Computed values

r2SCAN run on Co3Pd in R-3m, no. 166 finished: mass per unit volume = 9.78 g/cm3, energy above the convex hull of competing phases = 82 meV per atom, cohesive energy per atom = 4.50 eV/atom, total DOS at the Fermi energy = 0.75 per eV per atom
r2SCAN run on BaPd3S in Pm-3m, no. 221 finished: mass per unit volume = 7.72 g/cm3, energy above the convex hull of competing phases = 280 meV per atom, cohesive energy per atom = 4.15 eV/atom
SCAN run on Ba2Ru3Ga8 in C2/m finished: mass per unit volume = 6.67 g/cm3, total DOS at the Fermi energy = 0.21 per eV per atom
r2SCAN run on Nb3Sn2C2 in R-3m finished: mass per unit volume = 8.20 g/cm3, energy above the convex hull of competing phases = 92 meV per atom, cohesive energy per atom = 6.26 eV/atom, total DOS at the Fermi energy = 0.51 per eV per atom
r2SCAN run on CaY2Be2P4ON10 in Cmm2, no. 35 finished: mass per unit volume = 3.98 g/cm3, energy above the convex hull of competing phases = 37 meV per atom, cohesive energy per atom = 5.53 eV/atom
r2SCAN+rVV10 run on NiGe2O6 in P4_2/mnm, no. 136 finished: mass per unit volume = 6.13 g/cm3, energy above the convex hull of competing phases = 44 meV per atom, cohesive energy per atom = 4.89 eV/atom
r2SCAN run on Ti2Fe4SnSi in P4/mmm, no. 123 finished: mass per unit volume = 7.84 g/cm3, energy above the convex hull of competing phases = 106 meV per atom, cohesive energy per atom = 4.75 eV/atom
r2SCAN run on ScIn3(PO4)4 in P-4m2, no. 115 finished: mass per unit volume = 4.89 g/cm3, energy above the convex hull of competing phases = 28 meV per atom, cohesive energy per atom = 5.38 eV/atom
r2SCAN run on HfTi5C4 in C2/m finished: mass per unit volume = 6.10 g/cm3, energy above the convex hull of competing phases = 94 meV per atom, cohesive energy per atom = 6.84 eV/atom, total DOS at the Fermi energy = 0.57 per eV per atom
r2SCAN run on Co2AlB2 in Cmmm, no. 65 finished: mass per unit volume = 6.26 g/cm3, energy above the convex hull of competing phases = 68 meV per atom, cohesive energy per atom = 5.33 eV/atom, total DOS at the Fermi energy = 0.36 per eV per atom
r2SCAN+rVV10 run on Ac2SbP in P6_3/mmc, no. 194 finished: mass per unit volume = 7.15 g/cm3, energy above the convex hull of competing phases = 94 meV per atom, cohesive energy per atom = 5.02 eV/atom
r2SCAN run on Sr15AcBiCr15O64 in P1, no. 1 finished: mass per unit volume = 4.38 g/cm3, energy above the convex hull of competing phases = 26 meV per atom, cohesive energy per atom = 5.26 eV/atom
r2SCAN run on MgTiN2 in R-3m finished: mass per unit volume = 4.26 g/cm3, energy above the convex hull of competing phases = -119 meV per atom, cohesive energy per atom = 5.56 eV/atom
r2SCAN run on Li3SbO4 in I-43m, no. 217 finished: mass per unit volume = 4.55 g/cm3, energy above the convex hull of competing phases = 40 meV per atom, cohesive energy per atom = 4.29 eV/atom
r2SCAN run on CrSn3Ge12Te16 in R3m, no. 160 finished: mass per unit volume = 5.99 g/cm3, cohesive energy per atom = 3.07 eV/atom, total DOS at the Fermi energy = 0.096 per eV per atom
HSE06 run on Ni3GaSb in Pnma finished: mass per unit volume = 8.81 g/cm3, energy above the convex hull of competing phases = 9 meV per atom; vs measured: Ni3GaSb (ε, hexagonal, P63/mmc): density = 8.56 g/cm³ (calculated from lattice parameters, X-ray density)
r2SCAN run on CaScInTeSe6 in C2, no. 5 finished: mass per unit volume = 4.74 g/cm3, energy above the convex hull of competing phases = 47 meV per atom, cohesive energy per atom = 3.68 eV/atom
r2SCAN run on MgHfPd2Zn in C2/m, no. 12 finished: mass per unit volume = 9.61 g/cm3, energy above the convex hull of competing phases = 47 meV per atom, cohesive energy per atom = 4.16 eV/atom, total DOS at the Fermi energy = 0.27 per eV per atom
r2SCAN run on CdSiAs2 in Pca2_1, no. 29 finished: mass per unit volume = 5.04 g/cm3, energy above the convex hull of competing phases = -45 meV per atom, cohesive energy per atom = 3.06 eV/atom; vs measured: CdSiAs2 (chalcopyrite, I-42d): density = 5.117 g/cm³ (X-ray)
r2SCAN run on Pt3CuAg2 in P-3m1, no. 164 finished: mass per unit volume = 15.72 g/cm3, energy above the convex hull of competing phases = 5 meV per atom, cohesive energy per atom = 4.56 eV/atom, total DOS at the Fermi energy = 0.38 per eV per atom
PBEsol run on Nb2MoCN2 in Amm2, no. 38 finished: mass per unit volume = 8.48 g/cm3, energy above the convex hull of competing phases = 29 meV per atom, total DOS at the Fermi energy = 0.16 per eV per atom
r2SCAN run on SrCe(AsO4)2 in I-4m2, no. 119 finished: mass per unit volume = 4.91 g/cm3, energy above the convex hull of competing phases = 8 meV per atom, cohesive energy per atom = 5.22 eV/atom
r2SCAN run on Sc3Zr6C8 in P-3m1, no. 164 finished: mass per unit volume = 5.46 g/cm3, energy above the convex hull of competing phases = 30 meV per atom, cohesive energy per atom = 7.16 eV/atom, total DOS at the Fermi energy = 0.26 per eV per atom
r2SCAN run on PdPtAu in P4/nmm, no. 129 finished: mass per unit volume = 17.35 g/cm3, energy above the convex hull of competing phases = 29 meV per atom, cohesive energy per atom = 4.42 eV/atom, total DOS at the Fermi energy = 0.80 per eV per atom
r2SCAN run on PaMnSi in Pnma, no. 62 finished: mass per unit volume = 9.63 g/cm3, cohesive energy per atom = 5.23 eV/atom, total DOS at the Fermi energy = 0.651 per eV per atom
r2SCAN+rVV10 run on Hf3N4 in R-3m, no. 166 finished: mass per unit volume = 11.79 g/cm3, energy above the convex hull of competing phases = 76 meV per atom, cohesive energy per atom = 7.48 eV/atom; vs measured: Hf3N4 (cubic (c-Hf3N4), I-43d): density = 13.06 g/cm³
r2SCAN run on RbKNaTlF6 in P-1 finished: mass per unit volume = 4.31 g/cm3, cohesive energy per atom = 3.62 eV/atom
r2SCAN run on Co3Si in Fm-3m, no. 225 finished: mass per unit volume = 7.99 g/cm3, energy above the convex hull of competing phases = -1 meV per atom, cohesive energy per atom = 4.95 eV/atom, total DOS at the Fermi energy = 0.70 per eV per atom
r2SCAN+U+rVV10 run on LiCrF6 in P-1, no. 2 finished: mass per unit volume = 2.76 g/cm3, energy above the convex hull of competing phases = 28 meV per atom
r2SCAN run on Ti6TaV7S26 in P-3 finished: mass per unit volume = 3.62 g/cm3, energy above the convex hull of competing phases = 35 meV per atom, cohesive energy per atom = 4.92 eV/atom
revTPSS run on Rh2ZnB2 in I4/mmm, no. 139 finished: mass per unit volume = 9.10 g/cm3, total DOS at the Fermi energy = 0.25 per eV per atom
r2SCAN run on Co9Sn4Ge7 in R-3m finished: mass per unit volume = 7.68 g/cm3, cohesive energy per atom = 4.10 eV/atom, total DOS at the Fermi energy = 0.44 per eV per atom